Relaxed structures from a DFT study of Bi on C's site in B4C (Cm)

They can include metastable forms and reference structures, such as a clean host or a free molecule. Learned potentials proposed many of the starting structures, and made any amorphous part.

A periodic cell (B252BiC62, atomic moments summing to 0.7 μB), relaxed in r2SCAN with forces of up to 0.24 eV/Å left:
315
Lattice="1.4589 0 13.2618 -10.6971 -8.391 -4.4211 10.6971 -8.391 4.4211" pbc="T T T"
B -8.222 -9.299 -3.211
B -8.224 -7.482 -3.212
B -5.366 -9.764 -2.166
B -5.365 -7.017 -2.165
B -8.744 -8.39 -1.805
B -4.497 -11.184 -1.641
B -4.496 -5.596 -1.638
B -6.298 -11.182 -1.537
B -6.295 -5.599 -1.539
C -5.247 -8.39 -1.336
B -2.211 -11.185 -0.859
B -2.207 -5.592 -0.856
B -6.583 -8.397 -0.838
C -3.549 -11.183 -0.353
C -7.944 -8.39 -0.378
C -3.545 -5.59 -0.349
C -2.636 -13.974 -0.034
B 0 -11.182 0
B -4.366 -8.387 -0.018
C -2.635 -8.391 -0.037
B 0.002 -5.601 0.004
C -2.63 -2.803 -0.026
B 0.873 -12.622 0.516
B -3.501 -12.54 0.511
B -7.905 -9.756 0.52
B -3.499 -9.824 0.511
B 0.871 -9.752 0.531
B -7.861 -7.018 0.519
B -3.488 -6.954 0.508
B 0.873 -7.032 0.533
B -3.493 -4.234 0.521
B 0.878 -4.164 0.517
B -0.499 -15.839 1.246
B -0.503 -0.947 1.247
B -1.966 -14.875 1.315
B -1.991 -13.072 1.328
B 2.381 -12.097 1.347
B -6.376 -10.278 1.327
B -1.991 -9.29 1.334
B -1.986 -7.491 1.335
B -6.33 -6.473 1.318
B 2.385 -4.689 1.345
B -1.982 -3.701 1.342
B -1.964 -1.901 1.318
B -0.573 -12.094 1.425
B -0.573 -10.28 1.433
B 2.377 -10.293 1.355
B -4.945 -9.293 1.412
B -4.928 -7.473 1.409
B -0.568 -6.503 1.436
B 2.379 -6.491 1.355
B -0.567 -4.688 1.429
B 1.06 -15.326 2.098
B 1.064 -1.46 2.109
B -3.43 -12.551 2.258
B 0.93 -12.619 2.275
B 5.326 -12.565 2.268
B -7.795 -9.755 2.275
B -3.43 -9.808 2.259
B 0.943 -9.768 2.278
B 5.314 -9.814 2.293
B -7.701 -7.003 2.271
B -3.42 -6.967 2.258
B 0.947 -7.014 2.28
B 5.317 -6.968 2.29
B -3.418 -4.216 2.27
B 0.939 -4.165 2.272
B 5.327 -4.216 2.265
B 0.249 -0.013 2.415
B -2.551 -13.96 2.769
B 1.816 -11.196 2.795
B -2.554 -8.389 2.778
B 6.197 -8.391 2.804
B 1.822 -5.588 2.794
B -2.536 -2.797 2.79
B 0.019 -11.189 2.906
B -4.354 -8.386 2.88
B 4.399 -8.389 2.924
B 0.025 -5.589 2.907
C 1.033 -14.038 3.079
C -3.293 -11.179 3.088
C 5.455 -11.196 3.106
C -7.748 -8.37 3.076
C 1.081 -8.392 3.104
C -3.28 -5.595 3.086
C 5.455 -5.585 3.1
C 1.051 -2.753 3.069
B -9.233 -8.277 3.255
B 8.501 -8.39 3.536
B -0.32 -13.954 3.59
B -4.633 -11.187 3.569
B 4.112 -11.189 3.581
B -0.265 -8.388 3.572
B -4.615 -5.587 3.576
B 4.113 -5.595 3.574
B -0.291 -2.786 3.586
C -1.67 -13.903 4.105
C -5.969 -11.195 4.07
C 2.769 -11.184 4.079
C -1.605 -8.387 4.069
C 7.17 -8.388 4.076
C -5.95 -5.581 4.076
C 2.774 -5.598 4.079
C -1.624 -2.826 4.12
B 1.926 -13.992 4.422
C 3.672 -13.981 4.373
B -2.437 -11.159 4.419
C -0.697 -11.172 4.398
B 6.336 -11.187 4.418
B -6.873 -8.392 4.385
C -5.092 -8.388 4.354
B 1.951 -8.391 4.425
C 3.684 -8.39 4.407
B -2.426 -5.605 4.418
C -0.691 -5.601 4.4
B 6.328 -5.588 4.415
B 1.92 -2.797 4.42
C 3.662 -2.792 4.379
B -1.567 -12.564 4.949
B 2.824 -12.547 4.932
B -5.935 -9.816 4.907
B 2.825 -9.826 4.949
B -1.554 -9.738 4.94
B 7.214 -9.748 4.94
B -5.935 -6.963 4.908
B -1.553 -7.036 4.939
B 2.824 -6.955 4.949
B 7.209 -7.027 4.938
B 2.823 -4.237 4.935
B -1.553 -4.189 4.953
B 4.348 -13.066 5.744
B -4.419 -9.282 5.726
B -4.421 -7.495 5.726
B 4.333 -3.694 5.75
B -0.045 -12.078 5.771
B 5.767 -12.087 5.842
B -3 -10.26 5.845
B -0.042 -10.278 5.761
B 5.769 -10.277 5.849
B -7.376 -9.308 5.822
B 4.34 -9.29 5.77
B -7.377 -7.476 5.823
B 4.337 -7.489 5.77
B -2.999 -6.515 5.84
B -0.044 -6.505 5.763
B 5.763 -6.498 5.847
B -0.043 -4.709 5.773
B 5.756 -4.678 5.84
B 1.39 -13.066 5.859
B -3.005 -12.075 5.862
B 1.382 -9.298 5.856
B 1.381 -7.484 5.856
B -3.001 -4.698 5.858
B 1.392 -3.741 5.858
B 1.385 -1.967 5.941
B 1.467 -14.857 5.968
B -0.04 -1.08 6.12
B 0.275 -15.987 6.349
B -5.841 -9.811 6.65
B -1.482 -12.594 6.698
B 2.92 -12.545 6.688
B -1.479 -9.755 6.688
B 2.9 -9.809 6.696
B 7.29 -9.762 6.69
B -5.842 -6.97 6.651
B -1.482 -7.027 6.687
B 2.899 -6.97 6.697
B 7.286 -7.012 6.686
B -1.485 -4.195 6.702
B 2.915 -4.232 6.689
B 3.827 -13.961 7.195
B -0.604 -11.175 7.208
B -6.748 -8.392 7.248
B -4.968 -8.39 7.17
B 3.77 -8.39 7.219
B -0.606 -5.612 7.21
B 3.785 -2.798 7.201
B 2.043 -13.948 7.346
B -2.397 -11.177 7.32
B 6.358 -11.181 7.324
B 1.975 -8.39 7.326
B -2.4 -5.608 7.317
B 6.35 -5.593 7.316
B 2.005 -2.827 7.344
C -1.368 -13.954 7.54
C -5.691 -11.173 7.493
C 3.031 -11.179 7.518
C -1.339 -8.391 7.519
C 7.346 -8.387 7.503
C -5.693 -5.607 7.495
C 3.03 -5.599 7.52
C -1.396 -2.865 7.58
B 1.686 -11.184 7.992
B -2.687 -8.392 7.973
B 6.019 -8.394 8.009
B 1.685 -5.596 7.993
C 0.346 -11.181 8.495
C -4.026 -8.39 8.472
C 4.691 -8.391 8.532
C 0.345 -5.604 8.498
B -9.177 -8.392 8.704
C -7.441 -8.392 8.699
B -0.481 -13.973 8.843
C 1.266 -13.981 8.814
B -4.829 -11.193 8.815
C -3.107 -11.191 8.807
B 3.891 -11.186 8.844
C 5.625 -11.181 8.825
B -0.477 -8.391 8.84
C 1.255 -8.392 8.818
Bi 10.353 -8.204 8.75
B -4.831 -5.59 8.817
C -3.109 -5.591 8.808
B 3.891 -5.596 8.845
C 5.624 -5.598 8.824
C 1.253 -2.812 8.819
B 8.051 -8.379 8.937
B -0.484 -2.821 8.861
B -3.958 -9.753 9.34
B -3.959 -7.029 9.341
B 0.385 -15.421 9.38
B -3.977 -12.631 9.359
B 4.77 -12.62 9.364
B 0.392 -12.542 9.357
B 0.394 -9.826 9.363
B 4.745 -9.754 9.382
B 0.395 -6.959 9.364
B 4.745 -7.029 9.383
B -3.984 -4.153 9.364
B 0.389 -4.249 9.368
B 4.765 -4.159 9.362
B 0.399 -1.381 9.387
B 8.995 -9.924 9.49
B 8.801 -6.787 9.455
B 1.9 -14.876 10.175
B 1.895 -13.079 10.172
B -2.47 -12.086 10.177
B 6.271 -12.089 10.197
B -5.389 -10.286 10.224
B -2.466 -10.287 10.177
B 6.232 -10.298 10.218
B 1.898 -9.293 10.187
B 1.898 -7.491 10.188
B -5.389 -6.497 10.225
B -2.466 -6.495 10.179
B 6.224 -6.486 10.228
B -2.472 -4.695 10.181
B 6.269 -4.69 10.194
B 1.894 -3.709 10.176
B 1.903 -1.915 10.178
B -1.06 -14.877 10.274
B -1.049 -13.065 10.274
B 3.316 -12.103 10.269
B 3.308 -10.289 10.281
B -1.048 -9.3 10.27
B 7.604 -9.309 10.347
B -1.048 -7.483 10.271
B 3.308 -6.495 10.283
B 3.315 -4.683 10.273
B -1.049 -3.723 10.289
B -1.056 -1.911 10.284
B 7.578 -7.501 10.367
B 0.459 -15.389 11.099
B 0.464 -12.551 11.107
B 4.833 -12.615 11.11
B 0.464 -9.813 11.112
B 4.81 -9.769 11.132
B 0.465 -6.973 11.113
B 4.806 -7.01 11.136
B 9.234 -6.959 11.149
B 0.466 -4.236 11.116
B 4.834 -4.166 11.11
B 0.463 -1.401 11.104
B 9.122 -9.857 11.218
B 1.339 -13.968 11.611
B 5.687 -11.194 11.648
B 1.337 -8.393 11.632
B 1.342 -2.82 11.616
B -0.455 -13.973 11.74
B -0.456 -8.393 11.738
B 5.692 -5.587 11.65
B 3.9 -11.197 11.751
B 8.215 -8.385 11.821
B 9.961 -8.441 11.846
B 3.901 -5.585 11.754
B -0.45 -2.812 11.751
C 0.595 -11.183 11.94
C 0.599 -5.606 11.945
C 4.95 -8.391 11.958
B 3.654 -13.947 12.348
B 3.609 -8.392 12.431
B 7.992 -5.615 12.438
B 3.657 -2.835 12.35
B 7.965 -11.205 12.467
C 2.319 -13.94 12.86
C 6.622 -11.176 12.942
C 2.273 -8.392 12.932
C 6.647 -5.607 12.933
C 2.324 -2.845 12.864
C 11.006 -8.412 13.04
C 3.188 -11.189 13.245
C 3.189 -5.596 13.245
B 5.808 -8.39 13.291
C 7.528 -8.392 13.28
B 2.414 -15.328 13.643
B 2.414 -1.457 13.649
B 6.684 -9.824 13.813
B 6.688 -6.958 13.81
B 8.209 -9.298 14.624
B 8.208 -7.489 14.621
B 5.272 -13.081 14.68
B 5.25 -9.299 14.722
B 5.252 -7.481 14.721
B 5.275 -3.704 14.676
C 11.293 -8.394 16.294

A periodic cell (B252BiC62, charge -2, atomic moments summing to 0.6 μB), relaxed in r2SCAN with forces of up to 0.20 eV/Å left:
315
Lattice="1.4589 0 13.2618 -10.6971 -8.391 -4.4211 10.6971 -8.391 4.4211" pbc="T T T"
B -8.238 -9.3 -3.19
B -8.238 -7.482 -3.19
B -5.369 -9.764 -2.167
B -5.369 -7.017 -2.166
B -8.762 -8.391 -1.779
B -4.498 -11.185 -1.645
B -4.498 -5.597 -1.645
B -6.295 -11.188 -1.54
B -6.295 -5.594 -1.54
C -5.247 -8.391 -1.337
B -2.21 -11.196 -0.859
B -2.21 -5.586 -0.86
B -6.583 -8.391 -0.831
C -3.549 -11.186 -0.356
C -7.936 -8.391 -0.364
C -3.549 -5.596 -0.356
C -2.637 -13.971 -0.032
B -0.002 -11.184 0.008
B -4.365 -8.391 -0.019
C -2.633 -8.391 -0.038
B -0.003 -5.598 0.008
C -2.636 -2.811 -0.032
B 0.942 -15.329 0.408
B 0.942 -1.452 0.408
B 0.869 -12.624 0.527
B -3.502 -12.544 0.512
B -7.868 -9.766 0.532
B -3.491 -9.825 0.507
B 0.867 -9.752 0.536
B -7.868 -7.015 0.532
B -3.491 -6.957 0.507
B 0.867 -7.029 0.536
B -3.502 -4.238 0.512
B 0.87 -4.158 0.526
B -0.511 -15.844 1.278
B -1.973 -14.875 1.32
B -1.994 -13.075 1.334
B -6.336 -10.305 1.322
B -1.988 -9.29 1.334
B -1.988 -7.492 1.334
B -6.336 -6.477 1.323
B -1.994 -3.707 1.335
B -1.972 -1.907 1.319
B -0.511 -0.938 1.277
B -0.575 -12.096 1.433
B 2.375 -12.099 1.353
B -0.572 -10.281 1.438
B 2.374 -10.294 1.356
B -4.931 -9.303 1.408
B -4.931 -7.479 1.408
B -0.572 -6.501 1.439
B 2.373 -6.488 1.356
B -0.575 -4.686 1.433
B 2.375 -4.683 1.352
B 1.044 -15.33 2.13
B 1.044 -1.451 2.131
B -3.434 -12.559 2.259
B 0.924 -12.629 2.288
B 5.327 -12.563 2.259
B -7.709 -9.765 2.283
B -3.424 -9.811 2.257
B 0.941 -9.771 2.282
B 5.311 -9.814 2.286
B -7.709 -7.016 2.284
B -3.424 -6.971 2.257
B 0.941 -7.011 2.283
B 5.312 -6.969 2.286
B -3.433 -4.223 2.26
B 0.925 -4.153 2.287
B 5.327 -4.219 2.259
B -2.555 -13.969 2.774
B 1.814 -11.199 2.797
B -2.555 -8.391 2.778
B 6.192 -8.391 2.799
B 1.815 -5.583 2.797
B -2.554 -2.813 2.774
B 0.018 -11.197 2.909
B -4.357 -8.391 2.88
B 4.393 -8.391 2.92
B 0.018 -5.585 2.909
C 1.017 -14.034 3.096
C -3.29 -11.181 3.084
C 5.452 -11.197 3.096
C -7.762 -8.391 3.073
C 1.078 -8.391 3.106
C -3.289 -5.6 3.084
C 5.451 -5.586 3.095
C 1.018 -2.748 3.095
B -9.329 -8.39 3.157
B 8.495 -8.39 3.54
B -4.623 -11.195 3.578
B 4.113 -11.191 3.585
B -0.266 -8.391 3.575
B -4.622 -5.586 3.579
B 4.113 -5.591 3.584
B -0.332 -14.092 3.653
B -0.33 -2.694 3.651
C -1.689 -13.926 4.11
C -5.955 -11.199 4.083
C 2.77 -11.179 4.079
C -1.608 -8.391 4.069
C 7.163 -8.391 4.071
C -5.954 -5.582 4.083
C 2.771 -5.602 4.079
C -1.687 -2.854 4.11
B 1.929 -13.986 4.424
C 3.674 -13.977 4.373
B -2.436 -11.168 4.419
C -0.699 -11.18 4.399
B 6.33 -11.191 4.41
B -6.905 -8.391 4.381
C -5.101 -8.391 4.357
B 1.95 -8.391 4.428
C 3.682 -8.391 4.407
B -2.436 -5.612 4.419
C -0.699 -5.602 4.399
B 6.33 -5.59 4.409
B 1.931 -2.795 4.424
C 3.676 -2.805 4.373
B -1.571 -12.586 4.945
B 2.829 -12.543 4.934
B -5.945 -9.812 4.91
B 7.208 -9.754 4.934
B -1.556 -9.743 4.94
B -5.944 -6.969 4.91
B -1.557 -7.038 4.94
B 7.207 -7.027 4.934
B -1.57 -4.195 4.945
B 2.829 -4.238 4.934
B 2.826 -9.824 4.951
B 2.826 -6.957 4.951
B 4.347 -13.068 5.739
B -4.427 -9.283 5.729
B -4.427 -7.498 5.729
B 4.348 -3.713 5.74
B -0.046 -12.081 5.768
B 5.758 -12.092 5.832
B -3.004 -10.263 5.845
B -0.046 -10.28 5.762
B 5.762 -10.283 5.839
B -7.387 -9.306 5.828
B 4.342 -9.29 5.77
B -7.387 -7.476 5.828
B 4.342 -7.491 5.77
B -3.003 -6.518 5.845
B -0.046 -6.501 5.762
B 5.761 -6.498 5.839
B -0.046 -4.7 5.768
B 5.758 -4.689 5.832
B 1.399 -13.054 5.861
B -3.008 -12.079 5.862
B 1.382 -9.297 5.858
B 1.382 -7.484 5.858
B -3.008 -4.702 5.861
B 1.4 -3.727 5.861
B 1.472 -14.819 5.964
B 1.471 -1.962 5.963
B 0.345 -15.921 6.439
B 0.346 -0.859 6.439
B -1.484 -12.595 6.696
B 2.926 -12.543 6.692
B -5.849 -9.809 6.654
B -1.483 -9.757 6.687
B 2.904 -9.806 6.699
B 7.275 -9.766 6.677
B -5.85 -6.972 6.654
B -1.483 -7.024 6.688
B 2.904 -6.975 6.698
B 7.274 -7.015 6.678
B -1.484 -4.186 6.696
B 2.927 -4.238 6.693
B 10.914 -8.392 6.903
B 3.826 -13.966 7.196
B -0.608 -11.176 7.206
B -4.975 -8.391 7.174
B 3.791 -8.391 7.225
B -0.608 -5.605 7.206
B 3.826 -2.815 7.196
B -2.401 -11.178 7.317
B 6.343 -11.183 7.312
B -6.757 -8.39 7.259
B 1.983 -8.39 7.327
B -2.401 -5.603 7.317
B 6.342 -5.599 7.312
B 2.051 -13.943 7.352
B 2.051 -2.837 7.351
C -1.364 -13.944 7.537
C -5.703 -11.172 7.498
C 3.03 -11.175 7.519
C -1.342 -8.39 7.519
C 7.329 -8.39 7.457
C -5.704 -5.61 7.498
C 3.03 -5.606 7.519
C -1.364 -2.836 7.537
B 1.683 -11.197 7.985
B -2.691 -8.391 7.969
B 1.683 -5.585 7.985
B 6.092 -8.391 8.162
C 0.345 -11.181 8.495
C -4.03 -8.391 8.473
C 4.696 -8.391 8.546
C 0.345 -5.601 8.495
B -9.189 -8.391 8.728
C -7.452 -8.391 8.716
B -0.483 -13.97 8.846
C 1.264 -13.978 8.822
B -4.836 -11.194 8.817
C -3.112 -11.192 8.804
B 3.878 -11.186 8.85
C 5.609 -11.184 8.825
B -0.478 -8.391 8.839
C 1.255 -8.391 8.819
B -4.836 -5.588 8.817
C -3.112 -5.59 8.804
B 3.878 -5.596 8.85
C 5.608 -5.598 8.825
B -0.483 -2.811 8.847
C 1.264 -2.804 8.821
B 7.991 -8.39 8.915
Bi 10.366 -8.39 8.89
B -3.965 -9.754 9.341
B -3.965 -7.028 9.341
B 0.374 -15.422 9.397
B -3.977 -12.636 9.352
B 4.76 -12.621 9.368
B 0.391 -12.542 9.362
B 0.392 -9.826 9.362
B 4.715 -9.75 9.391
B 0.392 -6.955 9.362
B 4.716 -7.032 9.391
B 8.825 -6.84 9.45
B 0.39 -4.239 9.363
B 4.76 -4.161 9.368
B -3.977 -4.146 9.352
B 0.375 -1.359 9.398
B 8.825 -9.94 9.452
B 1.89 -14.873 10.18
B 1.889 -13.079 10.18
B -2.472 -12.085 10.174
B 6.259 -12.091 10.197
B -5.396 -10.286 10.229
B -2.471 -10.287 10.175
B 6.201 -10.3 10.216
B 1.89 -9.293 10.189
B 1.89 -7.489 10.19
B -5.396 -6.496 10.229
B -2.471 -6.495 10.175
B 6.202 -6.481 10.217
B -2.472 -4.697 10.174
B 6.259 -4.689 10.197
B 1.889 -3.702 10.18
B 1.89 -1.908 10.18
B -1.065 -14.865 10.283
B -1.052 -13.059 10.278
B 3.306 -12.105 10.277
B 3.292 -10.296 10.289
B -1.052 -9.299 10.268
B 7.521 -9.273 10.316
B -1.052 -7.482 10.268
B 7.521 -7.506 10.316
B 3.292 -6.486 10.289
B 3.306 -4.677 10.277
B -1.052 -3.722 10.278
B -1.065 -1.916 10.284
B 0.452 -15.381 11.112
B 4.825 -12.617 11.114
B 0.461 -12.547 11.113
B 0.459 -9.81 11.113
B 4.791 -9.774 11.137
B 9.257 -9.832 11.116
B 0.459 -6.971 11.113
B 4.79 -7.007 11.138
B 9.257 -6.949 11.117
B 0.46 -4.234 11.113
B 4.825 -4.165 11.114
B 0.452 -1.401 11.112
B 1.333 -13.965 11.621
B 5.684 -11.194 11.649
B 1.331 -8.391 11.633
B 5.683 -5.587 11.649
B 1.333 -2.816 11.621
B -0.459 -13.964 11.748
B -0.459 -8.391 11.737
B -0.459 -2.817 11.748
B 3.895 -11.2 11.76
B 8.2 -8.39 11.785
B 3.894 -5.582 11.759
C 0.596 -11.177 11.945
B 9.904 -8.391 11.896
C 0.596 -5.605 11.945
C 4.939 -8.391 11.958
B 3.644 -13.955 12.356
B 7.992 -11.127 12.405
B 3.602 -8.391 12.433
B 7.992 -5.656 12.403
B 3.644 -2.826 12.356
C 2.312 -13.944 12.874
C 6.65 -11.171 12.925
C 2.265 -8.391 12.935
C 6.65 -5.611 12.925
C 2.312 -2.838 12.874
C 10.956 -8.391 13.091
C 3.182 -11.191 13.251
B 5.804 -8.391 13.287
C 7.524 -8.39 13.266
C 3.182 -5.591 13.25
B 6.684 -9.822 13.805
B 6.684 -6.96 13.804
B 8.205 -9.295 14.617
B 8.204 -7.486 14.619
B 5.273 -13.076 14.676
B 5.247 -9.301 14.718
B 5.247 -7.481 14.718
B 5.273 -3.705 14.675
C 11.29 -8.391 16.309

A periodic cell (B96BiC23, charge +1), relaxed in HSE06 with forces of up to 0.29 eV/Å left:
120
Lattice="-4.8622 0 8.8409 -8.7521 -5.594 -0.0004 8.7521 -5.594 0.0004" pbc="T T T"
B -4.34 -8.413 0.016
B -0.008 -5.597 0.007
B -4.34 -2.782 0.015
B 0.937 -9.734 0.398
B 0.937 -1.459 0.398
B -3.477 -6.97 0.548
B 0.862 -7.028 0.527
B 5.271 -6.945 0.538
B -3.476 -4.222 0.547
B 0.863 -4.164 0.527
B 5.271 -4.248 0.538
B -0.513 -10.244 1.247
B -6.29 -6.512 1.227
B -6.289 -4.685 1.224
B -0.514 -0.945 1.249
B -1.972 -9.296 1.339
B -1.971 -1.903 1.335
B -4.906 -7.501 1.409
B -1.984 -7.499 1.36
B 3.823 -7.476 1.44
B -0.575 -6.5 1.443
B 2.377 -6.5 1.356
B -0.573 -4.689 1.44
B 2.378 -4.696 1.354
B -4.907 -3.688 1.411
B -1.985 -3.698 1.362
B 3.822 -3.713 1.443
B 1.055 -9.725 2.106
B 1.054 -1.466 2.106
B -3.427 -6.976 2.286
B 0.931 -7.022 2.279
B 5.338 -6.967 2.287
B -3.427 -4.216 2.285
B 0.932 -4.169 2.28
B 5.337 -4.225 2.287
B -8.492 -5.596 2.381
B -6.805 -5.596 2.62
B -2.55 -8.39 2.805
B 1.805 -5.595 2.8
B -2.55 -2.802 2.804
B -4.353 -8.395 2.907
B 0.012 -5.595 2.92
B -4.354 -2.797 2.906
C 1.043 -8.442 3.069
C -3.315 -5.596 3.109
C 5.4 -5.597 3.106
C 1.042 -2.75 3.071
B -0.304 -8.348 3.568
B -4.658 -5.596 3.593
B 4.053 -5.597 3.561
B -0.306 -2.843 3.569
C -6.025 -5.597 4.045
C -1.635 -8.34 4.124
C 2.731 -5.595 4.1
C -1.637 -2.853 4.123
Bi -9.141 -5.599 4.229
C -5.107 -8.388 4.391
B 1.907 -8.406 4.42
B -2.455 -5.597 4.438
C -0.717 -5.597 4.416
C -5.107 -2.805 4.39
B 1.907 -2.788 4.421
B 6.141 -5.599 4.508
B -5.972 -6.956 4.94
B 2.789 -6.968 4.937
B -5.973 -4.239 4.939
B 2.789 -4.225 4.938
B -1.575 -6.996 4.966
B -1.576 -4.198 4.965
B -1.715 -9.615 5.07
B -1.719 -1.578 5.066
B -4.473 -9.279 5.772
B -4.453 -7.486 5.752
B -0.067 -6.493 5.782
B -0.065 -4.705 5.78
B -4.455 -3.714 5.754
B -4.472 -1.919 5.769
B -3.077 -10.27 5.91
B -7.371 -7.53 5.937
B 1.359 -7.476 5.858
B -3.02 -6.499 5.873
B -3.02 -4.691 5.871
B -7.373 -3.658 5.937
B 1.358 -3.713 5.861
B -3.078 -0.92 5.913
B -8.802 -6.658 6.073
B -8.804 -4.535 6.069
B -5.869 -6.967 6.7
B -1.493 -7.008 6.711
B 2.873 -6.976 6.676
B -5.872 -4.225 6.699
B -1.492 -4.184 6.712
B 2.872 -4.217 6.676
B -1.552 -9.735 6.778
B -1.553 -1.457 6.776
B -4.999 -8.382 7.197
B -0.616 -5.596 7.232
B -4.999 -2.811 7.196
B -6.764 -8.413 7.349
B -11.175 -5.596 7.338
B -9.392 -5.594 7.319
B -2.418 -5.596 7.346
B -6.764 -2.779 7.349
C -5.749 -5.596 7.53
C 3.027 -5.597 7.451
C -1.344 -8.353 7.572
C -1.342 -2.839 7.57
B -2.69 -8.323 7.999
B -7.087 -5.597 8.03
B 1.691 -5.595 7.965
B -2.69 -2.868 7.994
C -4.038 -8.35 8.453
C 0.36 -5.596 8.504
C -4.037 -2.842 8.451
C -8.416 -5.595 8.571
C -11.854 -5.596 8.748
B 3.936 -5.598 8.715
C -7.488 -8.401 8.834
C -3.142 -5.596 8.834
C -7.489 -2.793 8.832

A periodic cell (B96BiC23, net moment 1 μB), relaxed in HSE06 with forces of up to 0.36 eV/Å left:
120
Lattice="-4.8622 0 8.8409 -8.7521 -5.594 -0.0004 8.7521 -5.594 0.0004" pbc="T T T"
B -4.337 -8.408 0.019
C -2.623 -8.392 0.001
B -4.336 -2.788 0.004
B 0.931 -9.733 0.417
B 0.934 -1.45 0.424
B 0.855 -7.018 0.52
B 5.274 -6.95 0.534
B -3.477 -4.237 0.55
B 0.849 -4.173 0.525
B 5.271 -4.243 0.541
B -3.471 -6.961 0.557
B -6.295 -6.505 1.243
B -6.295 -4.681 1.238
B -0.515 -10.249 1.281
B -1.973 -1.902 1.344
B -0.518 -0.941 1.283
B -1.976 -9.294 1.351
B -4.909 -7.501 1.412
B -1.99 -7.498 1.36
B 3.82 -7.473 1.427
B -0.585 -6.502 1.442
B 2.371 -6.496 1.353
B -0.584 -4.689 1.443
B 2.369 -4.699 1.352
B -4.908 -3.682 1.409
B -1.987 -3.697 1.369
B 3.816 -3.713 1.441
B 1.046 -9.729 2.123
B 1.051 -1.461 2.135
B -3.435 -6.974 2.287
B 0.926 -7.021 2.279
B 5.332 -6.963 2.282
B -3.427 -4.209 2.287
B 0.929 -4.171 2.279
B 5.327 -4.224 2.285
B -8.505 -5.606 2.442
B -6.809 -5.592 2.64
B -2.565 -8.378 2.796
B 1.805 -5.595 2.801
B -2.551 -2.792 2.808
B -4.362 -8.397 2.906
B 0.012 -5.593 2.917
B -4.355 -2.788 2.9
C 1.029 -8.438 3.087
C -3.308 -5.59 3.111
C 5.4 -5.596 3.094
C 1.046 -2.76 3.079
B -0.329 -8.347 3.583
B -4.649 -5.599 3.595
B 4.068 -5.604 3.591
B -0.3 -2.787 3.585
C -1.673 -8.303 4.115
C -6.01 -5.594 4.057
C 2.732 -5.595 4.103
C -1.631 -2.824 4.127
Bi -9.101 -5.423 4.329
C -5.107 -8.388 4.396
B -2.445 -5.577 4.437
C -0.708 -5.587 4.416
B -6.838 -2.813 4.43
C -5.098 -2.792 4.386
B 1.909 -2.793 4.429
B 6.124 -5.578 4.503
B -5.969 -6.958 4.948
B 2.791 -6.965 4.943
B -5.923 -4.226 4.947
B 2.793 -4.228 4.946
B -1.866 -9.58 5.026
B -1.578 -6.975 4.963
B -1.558 -4.178 4.965
B -1.682 -1.526 5.055
B -4.476 -9.273 5.783
B -4.452 -7.477 5.757
B -0.063 -6.497 5.786
B -0.056 -4.707 5.783
B -4.407 -3.683 5.752
B -4.455 -1.899 5.759
B -3.105 -10.284 5.915
B -7.37 -7.55 5.945
B 1.366 -7.49 5.87
B -3.018 -6.486 5.872
B -2.997 -4.676 5.867
B 1.369 -3.723 5.871
B -3.078 -0.909 5.896
B -7.289 -3.677 5.974
B -8.783 -6.66 6.101
B -8.476 -4.806 6.32
B -1.492 -7.01 6.71
B 2.886 -6.969 6.684
B -5.865 -6.948 6.704
B -10.194 -4.163 6.715
B -5.772 -4.215 6.698
B -1.483 -4.184 6.713
B 2.876 -4.212 6.69
B -1.555 -1.459 6.778
B -4.993 -8.37 7.206
B -0.615 -5.598 7.233
B -4.954 -2.791 7.195
B -11.198 -5.585 7.333
B -2.421 -5.596 7.345
B -6.758 -8.407 7.359
B -9.466 -5.639 7.41
B -6.719 -2.773 7.36
C -1.325 -8.376 7.54
C -5.801 -5.572 7.515
C 3.03 -5.593 7.468
C -1.338 -2.846 7.57
B -7.288 -5.478 7.667
B -2.671 -8.364 7.982
B 1.692 -5.591 7.971
B -2.678 -2.852 8.007
C -4.019 -8.353 8.457
C 0.36 -5.594 8.506
C -4.022 -2.829 8.472
C -8.436 -5.613 8.614
B 3.929 -5.594 8.743
C -11.864 -5.591 8.759
B -4.938 -5.598 8.838
C -3.163 -5.594 8.828
C -7.473 -2.8 8.837
